Computed values

* KSrBr3 (R-3): r²SCAN+rVV10 shifted to the HSE06 gap direct-transition absorption onset at α = 1 × 10⁴ cm⁻¹ 5.88 eV, calculated absorption edge offset above E_g 0.06 eV, direct-transition absorption onset at α = 10 × 10⁴ cm⁻¹ 6.59 eV, α_dir(589 nm) 0.00 per μm, theoretical maximum power conversion efficiency of a 0.5 μm thick solar cell from direct absorption 0.0 %
* tetragonal Pb2MgCl6 (P42/mnm): r²SCAN shifted to the HSE06 gap with spin–orbit coupling direct-transition absorption onset at α = 1 × 10⁴ cm⁻¹ 3.93 eV, calculated absorption edge offset above E_g 0.10 eV, direct-transition absorption onset at α = 10 × 10⁴ cm⁻¹ 4.16 eV, α_dir(589 nm) 0.00 per μm, theoretical maximum power conversion efficiency of a 0.5 μm thick solar cell from direct absorption 0.1 %
* monoclinic C12H10Cl2N2S2 (P21/c): r²SCAN+rVV10 shifted to the HSE06 gap direct-transition absorption onset at α = 1 × 10⁴ cm⁻¹ 3.82 eV, calculated absorption edge offset above E_g 0.25 eV, direct-transition absorption onset at α = 10 × 10⁴ cm⁻¹ 3.82 eV, α_dir(589 nm) 0.00 per μm, theoretical maximum power conversion efficiency of a 0.5 μm thick solar cell from direct absorption 0.2 %
* Ag2SnF6 (P21/c): r²SCAN shifted to the HSE06 gap direct-transition absorption onset at α = 1 × 10⁴ cm⁻¹ 4.32 eV, calculated absorption edge offset above E_g 0.77 eV, direct-transition absorption onset at α = 10 × 10⁴ cm⁻¹ 7.23 eV, α_dir(589 nm) 0.00 per μm, theoretical maximum power conversion efficiency of a 0.5 μm thick solar cell from direct absorption 0.0 %
* orthorhombic Ba4In2O7 (Cmcm): r²SCAN+rVV10 shifted to the HSE06 gap direct-transition absorption onset at α = 1 × 10⁴ cm⁻¹ 3.06 eV, calculated absorption edge offset above E_g 0.18 eV, direct-transition absorption onset at α = 10 × 10⁴ cm⁻¹ 4.34 eV, α_dir(589 nm) 0.00 per μm, theoretical maximum power conversion efficiency of a 0.5 μm thick solar cell from direct absorption 3.6 %
* monoclinic BaMg2Ga2N4 (Cm): r²SCAN shifted to the HSE06 gap direct-transition absorption onset at α = 1 × 10⁴ cm⁻¹ 3.17 eV, calculated absorption edge offset above E_g 0.02 eV, direct-transition absorption onset at α = 10 × 10⁴ cm⁻¹ 3.68 eV, α_dir(589 nm) 0.00 per μm, theoretical maximum power conversion efficiency of a 0.5 μm thick solar cell from direct absorption 3.0 %
* triclinic C22H16N2O8 (P-1): r²SCAN+rVV10 shifted to the HSE06 gap direct-transition absorption onset at α = 1 × 10⁴ cm⁻¹ 3.23 eV, calculated absorption edge offset above E_g 0.00 eV, direct-transition absorption onset at α = 10 × 10⁴ cm⁻¹ 3.25 eV, α_dir(589 nm) 0.00 per μm, theoretical maximum power conversion efficiency of a 0.5 μm thick solar cell from direct absorption 2.7 %
* CsPtHCl6 (P1): r²SCAN+rVV10 shifted to the HSE06 gap direct-transition absorption onset at α = 1 × 10⁴ cm⁻¹ 3.04 eV, calculated absorption edge offset above E_g 0.22 eV, direct-transition absorption onset at α = 10 × 10⁴ cm⁻¹ 3.39 eV, α_dir(589 nm) 0.00 per μm, theoretical maximum power conversion efficiency of a 0.5 μm thick solar cell from direct absorption 4.1 %
* Li5CrF8 (Cmmm): r²SCAN+U shifted to the HSE06 gap direct-transition absorption onset at α = 1 × 10⁴ cm⁻¹ 8.35 eV, calculated absorption edge offset above E_g 2.30 eV, direct-transition absorption onset at α = 10 × 10⁴ cm⁻¹ 8.54 eV, α_dir(589 nm) 0.00 per μm, theoretical maximum power conversion efficiency of a 0.5 μm thick solar cell from direct absorption 0.0 %
* rhombohedral Gd3YO6 (R-3): r²SCAN shifted to the HSE06 gap direct-transition absorption onset at α = 1 × 10⁴ cm⁻¹ 5.60 eV, calculated absorption edge offset above E_g 0.08 eV, direct-transition absorption onset at α = 10 × 10⁴ cm⁻¹ 6.23 eV, α_dir(589 nm) 0.00 per μm, theoretical maximum power conversion efficiency of a 0.5 μm thick solar cell from direct absorption 0.0 %
* rhombohedral NaAgCa2Br6 (R3): r²SCAN+rVV10 shifted to the HSE06 gap direct-transition absorption onset at α = 1 × 10⁴ cm⁻¹ 5.35 eV, calculated absorption edge offset above E_g 0.71 eV, direct-transition absorption onset at α = 10 × 10⁴ cm⁻¹ 5.94 eV, α_dir(589 nm) 0.00 per μm, theoretical maximum power conversion efficiency of a 0.5 μm thick solar cell from direct absorption 0.0 %
* trigonal NaBiCoCl6 (P-31c): r²SCAN+U+rVV10 shifted to the HSE06 gap direct-transition absorption onset at α = 1 × 10⁴ cm⁻¹ 4.10 eV, calculated absorption edge offset above E_g 0.01 eV, direct-transition absorption onset at α = 10 × 10⁴ cm⁻¹ 5.32 eV, α_dir(589 nm) 0.00 per μm, theoretical maximum power conversion efficiency of a 0.5 μm thick solar cell from direct absorption 0.0 %
* orthorhombic HfSnO4 (Cmmm): r²SCAN shifted to the HSE06 gap direct-transition absorption onset at α = 1 × 10⁴ cm⁻¹ 4.76 eV, calculated absorption edge offset above E_g 0.65 eV, direct-transition absorption onset at α = 10 × 10⁴ cm⁻¹ 6.27 eV, α_dir(589 nm) 0.00 per μm, theoretical maximum power conversion efficiency of a 0.5 μm thick solar cell from direct absorption 0.0 %
* monoclinic Rb3GeSe3 (C2/m): r²SCAN+rVV10 shifted to the HSE06 gap direct-transition absorption onset at α = 1 × 10⁴ cm⁻¹ 2.80 eV, calculated absorption edge offset above E_g 0.08 eV, direct-transition absorption onset at α = 10 × 10⁴ cm⁻¹ 3.11 eV, α_dir(589 nm) 0.00 per μm, theoretical maximum power conversion efficiency of a 0.5 μm thick solar cell from direct absorption 6.7 %
* KGa(SeO4)2 (C2/m): r²SCAN shifted to the HSE06 gap direct-transition absorption onset at α = 1 × 10⁴ cm⁻¹ 5.54 eV, calculated absorption edge offset above E_g 0.50 eV, direct-transition absorption onset at α = 10 × 10⁴ cm⁻¹ 6.43 eV, α_dir(589 nm) 0.00 per μm, theoretical maximum power conversion efficiency of a 0.5 μm thick solar cell from direct absorption 0.0 %
* monoclinic RbAuH4 (C2/c): r²SCAN shifted to the HSE06 gap direct-transition absorption onset at α = 1 × 10⁴ cm⁻¹ 4.97 eV, calculated absorption edge offset above E_g 0.40 eV, direct-transition absorption onset at α = 10 × 10⁴ cm⁻¹ 5.08 eV, α_dir(589 nm) 0.00 per μm, theoretical maximum power conversion efficiency of a 0.5 μm thick solar cell from direct absorption 0.0 %